First-principles data

Co in Fm-3m, atomic hydrogen adsorbed on the (111) surface, H* on the fcc site in the middle of the terrace (CN = 3 to terrace Co), one adsorbate per 7.3 Å step length, non-reconstructed (332) vicinal slab, 11.3 Å terraces, close-packed B-step with a triangular microfacet by RPBE on rescaled PBEsol geometries → H magnetic moment 0.0 Bohr magnetons